Computed values

formula  case  theory  remark  solute binding energy at the most stable site relative to a substitutional site in bulk Ir, negative if bound [eV]
Al at the coincidence interface of Ir(111) with two sheets of graphene  one solute atom per 0.83 nm², matched at 13:16 surface cells, rotated by 13.9°, graphene strained by -0.5% and -0.5%  rev-vdW-DF2  not checked against measurements; an idealized interface, with no sites tried inside the graphene  -0.46
Ta at the fcc Ir Σ9 (221)[11̄0] symmetric tilt GB  one solute atom per 0.89 nm²  RPBE  the same calculation in r2SCAN missed its lab check  -0.24